First-principles data

| Formula | Symmetry | Theory | Result |
|---|---|---|---|
| SnSiF<sub>6</sub> | C2/c, no. 15 | r2SCAN | average QTAIM charge of Sn 1.72 e; average QTAIM charge of Si 3.41 e; average QTAIM charge of F -0.86 e |
| SrPdBN | P4/nmm, no. 129 | r2SCAN | average QTAIM charge of Sr 1.50 e; average QTAIM charge of Pd -0.37 e; average QTAIM charge of B 0.98 e; average QTAIM charge of N -2.11 e |